First-principles data

We ran B3LYP-D4/C-PCM with no outer waters on the [Al(NH2OH)(H2O)5]³⁺ complex in water (octahedral, singlet, ligand bound by 1 O on N, protonated at amine N; ligand, in any protonation state: hydroxylamine) and found that its bond length from Al to the ligand's O on N is 1.834 Å, its minimum Al–O(H2O) bond distance is 1.915 angstrom and its maximum Al–O(water) bond length is 1.930 angstrom.